1. B4 Ta3 in #71, (110) top surface, current along [1-10], single crystal with fully diffuse surfaces: r2SCAN + a Boltzmann size-effect model (remark: not checked against measurements; its bulk resistivity comes from a calculation that missed its lab check) resistivity at 295 K for a film thickness of 5 nm 16.5 uOhm cm, resistivity at 295 K for a film thickness of 10 nm 12.8 uOhm cm, resistivity at 295 K for a film thickness of 20 nm 10.8 uOhm cm